Task: estimate the LDA result for neutral Se on the Sn site in rhombohedral SnPt2Se6 (R-3) (36-atom supercell, elemental reference states) (remark: doubtful: it includes the strain energy of another functional's geometry).
Answer: formation enthalpy 1.7 eV

Task: estimate the r2SCAN result for ZrTi3S7O (Cm) (remark: doubtful: it includes the strain energy of another functional's geometry).
Answer: heat of formation -1.6 eV/atom